Computed values

ScCoFeSi$_2$ (scandium cobalt iron silicide) (space group I$\bar{4}$m2), osmium-on-iron substitution, site fraction 1/5; r²SCAN; a-axis lattice constant: 3.839 Å; lattice parameter c: 9.362 Å; avg. dopant–NN distance (4 neighbors): 2.313 Å; volumetric strain based on volume per atom: 1.804 %
ordered Pt$_3$Ge$_{1.5}$Si$_{0.5}$ (space group C2/m), neutral antisite germanium on the platinum sublattice (next to 3 Ge, 5 Pt and 2 Si), 30 atoms per supercell; r2SCAN+SOC; electronic DOS in a window of about ±0.4 eV centered on the Fermi energy: 0.335 states/eV per atom
MoAs (molybdenum arsenide) (space group P$\bar{6}$m2); r²SCAN; electronic DOS in a window of about ±0.2 eV centered on the Fermi energy: 0.429 states/eV per atom; mean carrier speed at the Fermi energy: 5.641 10⁵ m/s
BaH$_2$SiP$_4$O$_{14}$ (space group P$\bar{1}$), nitrogen-on-oxygen substitution (site 5 of 7), 7.14% N substitution; PBE0; calculated energy separation between the highest filled and lowest empty states: 4.685 eV; total magnetic moment per cell: 1 μ_B
ordered LaP$_{0.5}$As$_{0.5}$ (space group P4/mmm); HSE; electronic DOS in a window of about ±0.4 eV centered on the Fermi energy: 0.061 states/eV per atom
PdPt$_3$Te$_8$ (palladium platinum telluride) (space group R$\bar{3}$); MACE-MPA-0 (machine-learned potential); incompressibility: 70 GPa
Pd$_2$Zn$_5$ intermetallic (space group P4/mbm), (100) surface plane, 13.1 Å slab; HSE; electronic DOS in a window of about ±0.2 eV centered on the Fermi energy: 0.306 states/eV per atom
CaRuCoAs2 (space group I-4m2), (100) surface, 5.9 Å film; GGA-PBEsol; average distance from each atom to its closest neighbor: 2.457 Å; z$_{max}$ − z$_{min}$ of the slab's atomic positions: 4.200 Å; shortest interatomic distance: 2.253 Å
Ga$_2$B$_2$P$_3$Sb (space group P1), selenium-on-phosphorus substitution (site 2 of 6), site fraction 1/12; r²SCAN; a-axis lattice constant: 3.698 Å; b: 8.270 Å; lattice parameter c: 9.607 Å; mean dopant–nearest-neighbour distance: 2.147 Å; volumetric strain based on volume per atom: 1.256 %
Y$_2$Ni$_3$B$_6$ (yttrium nickel boride) (space group Cmmm); DFT-LDA; electronic DOS in a window of about ±0.4 eV centered on the Fermi energy: 0.387 states/eV per atom
LaRhGe (space group P63/mmc); GGA-PBEsol; electronic DOS in a window of about ±0.2 eV centered on the Fermi energy: 0.904 states/eV per atom
(11$\bar{2}$0) ZnAlPS surface (space group R3m), 9.6 Å slab; r²SCAN; electron affinity: 3.92 eV
YC2 (space group C2/m), B substituting for C (next to 1 C), 1 in 16; r2SCAN+SOC; electronic DOS in a window of about ±0.4 eV centered on the Fermi energy: 0.193 states/eV per atom
YNbO$_4$ (yttrium niobium oxide) (space group P2/c), neutral interstitial niobium, 24-atom supercell, elemental reference states; HSE; formation enthalpy: 3.17 eV
Zr$_6$SiSb$_2$ (space group P31m), tantalum-on-zirconium substitution (12-fold site), site fraction 1/18; r2SCAN+SOC; electronic DOS in a window of about ±0.4 eV centered on the Fermi energy: 0.655 states/eV per atom
Nb$_5$Te$_4$ (niobium telluride) (space group I4/m), zinc-on-niobium substitution (12-fold site), site fraction 1/25; HSE; ΔE$_{sub}$: 1.67 eV